First-principles data

tetragonal P42/nmc ZrO₂ with In and Nb substituting 12.5% and 12.5% of the cations, respectively, unstressed, disorder represented by a single Zr₂₄In₄Nb₄O₆₄ quasirandom cell by r²SCAN (remark: not checked against measurements) -> calculated band gap (counting any defect levels) 3.8 eV
amorphous SiO₂ slab bearing 4.1 OH per square nanometer of surface, band of the Si-O stretch of OH bonded to Si (mixed with the motion of the slab's own bonds; the 3rd highest in wavenumber of 3 such; 2 modes per cell) at the reacting site after the step O-SiHCl2* + H2O → O-SiHCl(OH)* + HCl (earlier: SiHCl3 binds at O-H and loses Cl as HCl), cell area 1.5 nm² by GGA-PBEsol (remark: not checked against measurements; one small patch, and a learned potential made the glass; the product may have lower forms; rough, from few k-points) -> in-plane IR intensity per cell (x + y) 600 km/mol
bare TiN(100) surface, C atom (bonded to 2 H and 2 C; one of 2 alike) of intact adsorbed trimethyl(pyrrolidino)silane, adsorbate coverage of 0.86 per nm² by r2SCAN on r2SCAN+rVV10 geometries (remark: the hole is probably overscreened in this small cell) -> net Bader charge of the core-ionized carbon atom, core-hole charge included -1.11 e, core-hole-induced increase in the adsorbate's Bader electron count (overestimates CT) 0.61
rock salt-type GaN:Mg,Zr (4.17% Mg, 4.17% Zr, relative to all cations), unstressed, disorder represented by a single Ga₄₄Mg₂Zr₂N₄₈ quasirandom cell by r2SCAN+rVV10 (remark: not checked against measurements) -> a lattice parameter 4.237 Å
IrCl(CO)₃(ads) on IrAl(110) with Al/Ir termination by rev-vdW-DF2 (remark: some starts fell apart, so it may be short-lived) -> minimum adsorbate–surface Cl–Al distance 2.66 Å, longest Ir–C bond in the adsorbed species 2.04 Å, longest C–O bond in the adsorbed species 1.26 Å, Ir-Cl bond length of the adsorbed species 2.72 Å
gas-phase ion-pair formation e⁻ + Ir(C5Me5)(CO)2 → Ir(CO)2⁻ + C5Me5⁺ + e⁻ by r2SCAN-D4//ωB97X-D3(BJ) (remark: not checked against measurements) -> 0 K thermochemical threshold energy 8.43 eV
wurtzite BeO (P6₃mc), fluorine on the oxygen site paired with a missing oxygen atom (F_{O}–v_{O}), charge +1, atom: O with 4 Be at 1.59 to 1.67 Å, 2.7 Å from the defect by r2SCAN ΔSCF (remark: such values missed their lab check) -> ΔBE(O 1s) vs. defect-free bulk 0.69 eV, O 1s initial-state CLS vs. defect-free bulk 0.80 eV, screening contribution to the O 1s binding-energy shift with respect to the pristine crystal -0.11 eV
Al1 Ti1 (P4/mmm), V_Al–S complex, S with 8 Ti and 4 Al neighbors, including Al vacancy formation, chemical potentials from gaseous S₂ for S and the pure element for Al by r2SCAN+rVV10 on rescaled r2SCAN geometries (remark: not checked against measurements; run without spin, though r2SCAN would give the crystal moments) -> heat of solution without zero-point correction -0.55 eV, ΔE_sol (with r2SCAN ZPE correction) -0.55 eV
WH + H⁺ + 2e⁻ channel in the electron ionization of gas-phase WH₂ by CCSD(T)//ωB97X-D3(BJ) (remark: not checked against measurements) -> 0 K thermochemical threshold energy 16.42 eV
underdense amorphous InGaZnO₄ of density 5.24 g/cm³, Zn atom (bonded to 4 O; 3.29 Å from the defect) at an O vacancy (charge 0; the missing O was bonded to 2 Ga and 2 Zn; nearest metals Ga at 1.5 Å, Ga at 1.6 Å, Zn at 2.5 Å, Zn at 3.3 Å and Zn at 3.6 Å) by r²SCAN (remark: not checked against measurements; a learned potential made the glass; with the core hole its sign may differ) -> initial-state contribution to the Zn 1s binding energy shift from the average over Zn atoms in the defect-free film 0.31 eV, ΔEB(Zn 1s, initial state) with respect to the same site in the defect-free cell 0.27 eV
gas-phase ligand exchange Mo((CH3)3CN)2(N(CH3)2)2 + Si2H6 → MoH((CH3)3CN)2(N(CH3)2) + CH3N(CH3)SiH2SiH3 by ωB97M-V//ωB97X-D3(BJ) (remark: not checked against measurements) -> reaction enthalpy ΔHr (298 K) 7.0 kJ mol⁻¹, ΔrG(100 °C, 1 bar) -1.7 kJ mol⁻¹, ΔrG(200 °C, 1 bar) -4.4 kJ mol⁻¹, ΔrG(300 °C, 1 bar) -7.2 kJ mol⁻¹, ΔrG(400 °C, 1 bar) -10.1 kJ mol⁻¹
dissociation of Mo(NH₂)(CO)₄* into Mo(NH₂)(CO)₃* and CO* on Mo/N-terminated β-Mo₂N(001) by optB88-vdW//rev-vdW-DF2 (remark: this method puts whole depositions too far uphill) -> ΔrE for separately adsorbed species -0.26 eV
a-GaZnO (Ga:Zn = 2:1), O atom (neighbours Ga at 1.86 Å (which has 4 O), Ga at 1.88 Å (4 O), Ga at 2.01 Å (4 O); 2.49 Å from the defect) at an O vacancy (charge +1; the missing O was bonded to 3 Ga; nearest metals Ga at 1.8 Å, Ga at 1.9 Å, Ga at 2.7 Å, Ga at 3.4 Å and Zn at 3.4 Å) by r²SCAN (remark: a learned potential made the glass; this form is never the stable one in HSE06) -> s-like net spin within the atom's PAW radius 0.007 electrons, p component of the local spin magnetization in the PAW sphere 0.031 electrons
reaction CrO₂Cl(NH₂)(g) + e⁻ → CrO₂(NH₂)⁻(g) + Cl(g) by CCSD(T)//ωB97X-D3(BJ) (remark: not checked against measurements; some of this molecule's thresholds have a large triples correction) -> 0 K thermochemical threshold energy 1.38 eV
m-HfO₂, fluorine interstitial defect (Fᵢ), total magnetic moment 1 μB for q = 0 and 0 μB for q = -1, metastable configuration at q = 0 by r²SCAN (remark: from an extrapolated curve; such values missed their lab check) -> structural relaxation energy of the q = 0 state from the atomic positions of the q = -1 state 1.20 eV, S (q = 0, from the q = -1 geometry) 36
anatase TiO₂(001) surface hydroxylated with 4.7 singly coordinated (terminal) OH per nm², reaction O-H* + TiCl4 → O-TiCl3* + HCl (first ligand exchange), 1.28 nm² surface cell by RPBE//r2SCAN+rVV10 (remark: not checked against measurements) -> energy of reaction from isolated reactants to isolated products, at the best site identified 0.75 eV